First-principles data

At the BEEF-vdW level, U3RuRh2Sn3 (space group P-6) (+1.5% biaxial strain in the (0001) plane) shows a DOS near EF (about ±0.2 eV) of 1.445 states/eV per atom, a spin polarisation in the vicinity of the Fermi level of 69.83 %, a largest local spin magnetic moment μ_spin of 2.148 μ_B, a strain-induced change in total energy of 3.643 meV per atom and an average in-plane normal stress (+ tensile, − compressive) of 2.020 GPa.
At the HISS level, cubic perovskite KMnCl3 ((111) biaxial strain, ε = -1%) shows a me* of 0.35 m0.
At the r2SCAN+D3(BJ)-ATM level, C7H5NO5 (space group P-1) ((001) biaxial strain, ε = -1.5%) shows a hole eff. mass (directional harmonic avg.) of 2.582 m0.
According to r2SCAN+rVV10, ordered Ba0.5Sr0.5Tl2S2 (space group P2/m) has a ΔEf of -1.28 eV/atom.
At the hybrid DFT (HSE06) level, CoRu7 (space group Fm-3m) (same cell size and shape as CoNi7) shows a computed electronic band gap of 0.00 eV.
At the r2SCAN+rVV10 level, CsLuCl2Br2 (space group R3m) (external pressure of 0.5 GPa) (remark: doubtful) shows a me* of 1.69 m0.
At the DFT (r2SCAN) level, rock-salt YS (space group Fm-3m) (remark: without LO-TO splitting) shows a highest phonon wavenumber at q = 0 (without LO–TO splitting) of 291 1/cm.
At the DFT (PBEsol) level, TiNi5 (space group Cmmm) shows a ΔEf of -0.32 eV/atom.